Simulation summary

Crystal & Symmetry & Case & Functional & Remark & Result \\
\hline
tetragonal TiAl8 & I4/mmm & - & r²SCAN & - & lattice constant a 8.579 Å; lattice constant c 3.894 Å; density 3.056 g/cm³; mean distance to the nearest neighbour 2.790 Å; shortest distance between two atoms 2.785 Å \\
cubic SrCaSi & F-43m & - & HSE & - & formation energy -0.42 eV/atom \\
MgAg3 & - & (0001) slab, about 7 Å thick, with Cd for the outermost Ag & BLYP & doubtful & work function 3.25 eV \\
ordered Zr0.75Ti0.25S2 & - & Va_Zr^0 in a sheet, 36-atom cell & HSE & - & electron affinity 5.18 eV \\
tetragonal SrPdCuAsSb & P4/nmm & - & PET-OMat-S (machine-learned potential) & - & bulk modulus 74 GPa \\
BSF & P21/m & neutral B vacancy, 24-atom cell & rVV10 & doubtful: the moment doesn't fit the electron count, so bands are partly filled on this k-mesh & net spin moment of the cell 0.781 μB; largest spin moment on one atom 0.156 μB \\
rhombohedral Co2NiCu (11-20) & R3m & 3.7 Å film & GGA-PBEsol & - & magnetic moment 1.06 μB/atom \\
Hf4SnS10 & C2/m & sheet, 2 layers & HSE06+D3 & - & electron affinity 5.23 eV \\
hexagonal Au3Ag & P6_3/mmc & Va_Au^0, 24-atom cell, Ag-rich & HSE & doubtful: it includes the strain energy of another functional's geometry & formation energy 0.79 eV \\
tetragonal Mg2Sc3Ag & P4/mmm & - & HSE & - & density of states within about 0.4 eV of the Fermi level 0.667 states/eV per atom \\
tetragonal Y2BiO2 & I4/mmm & Cd_Y, 25% Cd & r²SCAN & - & density of states within about 0.4 eV of the Fermi level 0.214 states/eV per atom \\
orthorhombic Y7Ni2Te2 & Imm2 & - & HISS & - & calculated band gap 0.00 eV \\
trigonal Nb6InS8 & P3 & S_i^0, 30-atom cell, from the pure elements & GGA-PBEsol & - & formation energy 0.73 eV \\
HfTa2Nb2 & R-3m & - & r²SCAN & - & formation energy 0.04 eV/atom \\
trigonal PdNiSn2 & P-3m1 & - & HSE & - & calculated band gap 0.00 eV \\
monoclinic Sn3GeSSe7 & Cm & - & HSE06+D3 & - & mean spacing of the layers 6.304 Å \\